Simulation summary

H-BLaO3, La vacancy, in the growth that favours it most | r²SCAN with HSE06 band edges (remark: further charges may be stable) | ΔH_f (E_F = E_VBM + E_g/2) 0.68 eV
orthorhombic AgRbSe4 in P2_12_12_1, Ag vacancy | r²SCAN+rVV10 with HSE06 band edges (remark: From another starting structure this defect rearranged the whole cell, so a lower form exists, its energies are upper limits, and its levels may be wrong) | (+1/0) level relative to the valence band maximum 0.23 eV | (+1/0) level's depth below the conduction band minimum 1.72 eV | (0/-1) level relative to the valence band maximum 0.57 eV | (0/-1) level's depth below the conduction band minimum 1.37 eV
LuNb0.25Ta0.75O4 in C2/c, random alloy | HSE06 | theoretical E_gap 5.35 eV
cubic ordered Mg0.75Zn0.25Te in P-43m, N-on-Te substitution | r²SCAN+rVV10 with HSE06 band edges (remark: further charges may be stable) | (0/-1) level relative to the valence band maximum 0.41 eV | (0/-1) level's depth below the conduction band minimum 2.42 eV